| crystal | symmetry | functional | calculated direct gap Eg^dir [eV] | calculated electronic band gap Eg with SOC included [eV] | calculated min. direct gap (incl. SOC) [eV] |
|---|---|---|---|---|---|
| orthorhombic TlTiWO5F | Ima2, No. 46 | hybrid DFT (HSE06) | 4.38 | 4.23 | 4.31 |